r²SCAN predicts that Ni₅LaP₂ (No. 71) has a unscreened plasma energy of free electrons of 2.99 eV, a least unscreened plasma energy over polarisations of 2.71 eV, a lowest plasmon of 16.12 eV, a plasmonic quality −ε1/ε2 at 633 nm of 0.10, a sunlight absorbed by an opaque piece of 45 % and a daylight through a 10 nm film of 34 %.

r²SCAN predicts that Pt₅LaGe₂ (No. 71) has a unscreened plasma energy of free electrons of 3.55 eV, a least unscreened plasma energy over polarisations of 3.39 eV, a lowest plasmon of 14.68 eV, a sunlight absorbed by an opaque piece of 44 %, a daylight through a 10 nm film of 24 % and a width of hyperbolic range of 0.00 eV.

r²SCAN predicts that La3MgPt2AuIn2 (Amm2) has a unscreened plasma energy of free electrons of 3.14 eV, a least unscreened plasma energy over polarisations of 2.41 eV, a lowest plasmon of 11.92 eV, a plasmonic quality −ε1/ε2 at 633 nm of 0.17, a sunlight absorbed by an opaque piece of 42 % and a daylight through a 10 nm film of 26 %.

r²SCAN predicts that Hf (P6/mmm) has a unscreened plasma energy of free electrons of 3.59 eV, a least unscreened plasma energy over polarisations of 3.47 eV, a lowest plasmon of 16.91 eV, a sunlight absorbed by an opaque piece of 43 %, a daylight through a 10 nm film of 22 % and a width of hyperbolic range of 0.00 eV.

r²SCAN predicts that Zn₄Mg₄Ba₅ (No. 87) has a unscreened plasma energy of free electrons of 2.31 eV, a least unscreened plasma energy over polarisations of 1.83 eV, a lowest plasmon of 9.12 eV, a plasmonic quality −ε1/ε2 at 633 nm of 0.60, a sunlight absorbed by an opaque piece of 36 % and a daylight through a 10 nm film of 35 %.

r²SCAN predicts that Sn₃PtNb₁₂ (No. 47) has a unscreened plasma energy of free electrons of 2.31 eV, a least unscreened plasma energy over polarisations of 1.85 eV, a lowest plasmon of 19.56 eV, a plasmonic quality −ε1/ε2 at 633 nm of 0.16, a sunlight absorbed by an opaque piece of 36 % and a daylight through a 10 nm film of 16 %.

r²SCAN predicts that Zn₂AuMgBa (No. 44) has a unscreened plasma energy of free electrons of 5.00 eV, a least unscreened plasma energy over polarisations of 4.60 eV, a lowest plasmon of 9.21 eV, a plasmonic quality −ε1/ε2 at 633 nm of 1.3, a sunlight absorbed by an opaque piece of 29 % and a daylight through a 10 nm film of 39 %.

r²SCAN gives Au₇MgSr₂ (No. 115) a unscreened plasma energy of free electrons of 4.30 eV, a least unscreened plasma energy over polarisations of 4.14 eV, a lowest plasmon of 7.29 eV, a plasmonic quality −ε1/ε2 at 633 nm of 0.79, a sunlight absorbed by an opaque piece of 36 % and a daylight through a 10 nm film of 45 %.

r²SCAN predicts that Al₉Ni₂ (No. 14) has a unscreened plasma energy of free electrons of 4.83 eV, a least unscreened plasma energy over polarisations of 4.25 eV, a lowest plasmon of 17.31 eV, a plasmonic quality −ε1/ε2 at 633 nm of 0.28, a sunlight absorbed by an opaque piece of 28 % and a daylight through a 10 nm film of 9 %.

r²SCAN predicts that Mg15Bi (P-6m2) has a unscreened plasma energy of free electrons of 4.73 eV, a lowest plasmon of 11.25 eV, a plasmonic quality −ε1/ε2 at 633 nm of 2.0, a sunlight absorbed by an opaque piece of 14 %, a daylight through a 10 nm film of 20 % and a width of hyperbolic range of 0.00 eV.

r²SCAN predicts that Pt2InGa (P21/m) has a unscreened plasma energy of free electrons of 6.26 eV, a least unscreened plasma energy over polarisations of 4.93 eV, a lowest plasmon of 12.70 eV, a plasmonic quality −ε1/ε2 at 633 nm of 0.18, a sunlight absorbed by an opaque piece of 38 % and a daylight through a 10 nm film of 30 %.

r²SCAN predicts that Co₃NbTi₄ (No. 47) has a unscreened plasma energy of free electrons of 4.29 eV, a least unscreened plasma energy over polarisations of 3.65 eV, a lowest plasmon of 15.21 eV, a sunlight absorbed by an opaque piece of 40 %, a daylight through a 10 nm film of 16 % and a width of hyperbolic range of 0.00 eV.

r²SCAN predicts that InCu₂Mg (No. 225) has a unscreened plasma energy of free electrons of 7.76 eV, a lowest plasmon of 12.54 eV, a sunlight absorbed by an opaque piece of 29 %, a daylight through a 10 nm film of 12 % and a mean interband ε2 from 800 to 2500 nm of 9.0.

r²SCAN predicts that Ir₃Mg (No. 44) has a unscreened plasma energy of free electrons of 5.79 eV, a least unscreened plasma energy over polarisations of 3.84 eV, a plasmonic quality −ε1/ε2 at 633 nm of 0.20, a sunlight absorbed by an opaque piece of 33 %, a daylight through a 10 nm film of 14 % and a width of hyperbolic range of 0.00 eV.

r²SCAN predicts that Nb₃TiSc₃N₈ (No. 166) has a unscreened plasma energy of free electrons of 4.49 eV, a least unscreened plasma energy over polarisations of 3.38 eV, a lowest plasmon of 13.59 eV, a sunlight absorbed by an opaque piece of 54 %, a daylight through a 10 nm film of 48 % and a width of hyperbolic range of 0.18 eV.

r²SCAN gives Fe₂YGeSi (No. 107) a unscreened plasma energy of free electrons of 3.85 eV, a least unscreened plasma energy over polarisations of 3.51 eV, a lowest plasmon of 16.46 eV, a plasmonic quality −ε1/ε2 at 633 nm of 0.01, a sunlight absorbed by an opaque piece of 48 % and a daylight through a 10 nm film of 32 %.

r²SCAN gives Co₂SmSi₂ (No. 139) a unscreened plasma energy of free electrons of 4.07 eV, a least unscreened plasma energy over polarisations of 3.40 eV, a lowest plasmon of 16.88 eV, a plasmonic quality −ε1/ε2 at 633 nm of 0.10, a sunlight absorbed by an opaque piece of 47 % and a daylight through a 10 nm film of 39 %.

r²SCAN gives Ir₃TiSc₂ (No. 65) a unscreened plasma energy of free electrons of 5.14 eV, a least unscreened plasma energy over polarisations of 3.36 eV, a lowest plasmon of 12.98 eV, a sunlight absorbed by an opaque piece of 43 %, a daylight through a 10 nm film of 28 % and a width of hyperbolic range of 0.00 eV.

r²SCAN+rVV10 gives Ca3YSb2 (Immm) a unscreened plasma energy of free electrons of 2.26 eV, a least unscreened plasma energy over polarisations of 0.82 eV, a lowest plasmon of 12.24 eV, a sunlight absorbed by an opaque piece of 67 %, a daylight through a 10 nm film of 46 % and a width of hyperbolic range of 0.00 eV.

r²SCAN predicts that ZrGeSb (No. 129) has a unscreened plasma energy of free electrons of 4.45 eV, a least unscreened plasma energy over polarisations of 2.38 eV, a lowest plasmon of 17.44 eV, a sunlight absorbed by an opaque piece of 49 %, a daylight through a 10 nm film of 20 % and a width of hyperbolic range of 0.00 eV.

r²SCAN predicts that HfCu2 (I4/mmm) has a unscreened plasma energy of free electrons of 3.12 eV, a least unscreened plasma energy over polarisations of 2.54 eV, a lowest plasmon of 12.03 eV, a sunlight absorbed by an opaque piece of 47 %, a daylight through a 10 nm film of 21 % and a width of hyperbolic range of 0.00 eV.

r²SCAN gives GaNi₂La₂ (No. 15) a unscreened plasma energy of free electrons of 2.63 eV, a least unscreened plasma energy over polarisations of 2.53 eV, a lowest plasmon of 12.42 eV, a plasmonic quality −ε1/ε2 at 633 nm of 0.03, a sunlight absorbed by an opaque piece of 40 % and a daylight through a 10 nm film of 20 %.

r²SCAN gives Pt₂ScSr (No. 123) a unscreened plasma energy of free electrons of 5.57 eV, a least unscreened plasma energy over polarisations of 5.29 eV, a lowest plasmon of 10.95 eV, a plasmonic quality −ε1/ε2 at 633 nm of 0.49, a sunlight absorbed by an opaque piece of 40 % and a daylight through a 10 nm film of 38 %.

r²SCAN gives NbWMo2 (F-43m) a unscreened plasma energy of free electrons of 7.37 eV, a lowest plasmon of 11.54 eV, a plasmonic quality −ε1/ε2 at 633 nm of 0.11, a sunlight absorbed by an opaque piece of 33 %, a daylight through a 10 nm film of 16 % and a mean interband ε2 from 800 to 2500 nm of 38.